Calculated properties

Formula & Space group & Method & Result \\
\hline
orthorhombic Hf-Zr-Fe compound HfZrFe10 & Pmmm, No. 47 & DFT (r2SCAN) & site-projected magnetic moment of Hf -0.51 μB; site-projected magnetic moment of Zr -0.62 μB \\
trigonal TlBaCeBr6 (thallium barium cerium bromide) & P-31c, No. 163 & r²SCAN+U & site-projected magnetic moment of Ce 1.01 μB \\